DFT results

Calculations on Sr₂TiPbO₆ (space group I4/m) with WC yield a calculated bandgap energy of 1.5 eV. Calculations on Nb8Ni2SnSi (space group P422) (+2.25% biaxial strain in the (110) plane, other dimensions held) with PBEsol yield a density of states within about 0.4 eV of the Fermi energy of 0.933 states/eV per atom, a total energy per atom referenced to zero strain of 20.51 meV per atom and a mean in-plane stress σ∥ (positive = tensile) of 8.935 GPa. Calculations on CdMg₃S₂Se₂ (space group P3m1) with PET-OMAD-S (machine-learned potential) (remark: without LO-TO splitting) yield a maximum zone-center phonon frequency (no LO-TO splitting) of 351 cm^-1. Calculations on KCdSb (space group P4/nmm) with r2SCAN yield an average volume per atom of 32 Å³/atom. With PBEsol, we obtain for ordered Ge₀.₅Sn₂.₅N₄ (space group F-43m) (-3% uniaxial strain along [001]) a total energy per atom referenced to zero strain of 7.307 meV per atom and a uniaxial stress (tension positive) of -5.920 GPa. With GFN1-xTB (tight binding), we obtain for NbWS₂Se₂ (space group P3m1) (remark: without LO-TO splitting) a maximum zone-center phonon frequency (no LO-TO splitting) of 409 cm^-1. Calculations on Mg₄GeSiO₈ (space group P3m1) (+1.5% biaxial strain in the (10-10) plane) with PBEsol yield a calculated min. direct gap of 3.755 eV. Calculations on SnSSe (space group P3m1) with LDA yield an average volume per atom of 23 Å³/atom. Measurements on BaMoO4 (I41/a) find an optical gap of 4.3 eV (scheelite, powder, solid-state synthesis at 900 C, crystallite size 154 nm, UV-Vis absorption). With HSE06@PBE, we obtain for scheelite-type BaMoO4 (space group I41/a) a calculated bandgap energy of 5.9 eV. With r2SCAN, we obtain for Zr₂CN (space group P4/mmm) a frequency of the lowest Γ-point optical mode (negative values denote imaginary frequencies) of 212.7 cm^-1. Calculations on Au₄CoIn₂Sn (space group Pmm2) with LDA yield a net spin moment of 0.2 μB per atom. Calculations on BAlN₂ (space group C2) with PBEsol yield a density of 3.071 g/cm3, a mean nearest-neighbor separation of 1.557 Å, a lattice constant a of 8.359 Å, a b-axis lattice constant of 4.866 Å, a cell parameter along the c axis of 5.932 Å and a lattice parameter β (conventional cell) of 117.8 degrees. With SevenNet-l3i5 (machine-learned potential), we obtain for SnSi5C6 (space group Cm) an isotropic shear modulus μ (Hill approximation) of 116.2 GPa, a Hill Young's modulus EH of 292.0 GPa, a νH of 0.257, a Vickers hardness (empirical model) of 17.54 GPa, a polycrystalline longitudinal sound velocity of 9.364 km/s and a polycrystalline shear wave velocity of 5.359 km/s. Calculations on ordered Hf₀.₅Zr₀.₅O₂ (space group P2₁/c) (-3% biaxial strain in the (001) plane) with PBEsol yield a total energy per atom referenced to zero strain of 25.71 meV per atom and a mean in-plane stress σ∥ (positive = tensile) of -11.04 GPa. With PBE, we obtain for Hf₂NbMoSi₄ (space group Pmmm) a density of 8.337 g/cm3, a mean nearest-neighbor separation of 2.610 Å, a lattice constant a of 3.653 Å, a b-axis lattice constant of 4.723 Å, a cell parameter along the c axis of 7.598 Å and an average nearest-neighbor distance at the 4-coordinate Nb site of 2.591 Å. With PBE+U, we obtain for NaCo₂TlO₄ (space group C2/m) an average volume per atom of 12 Å³/atom.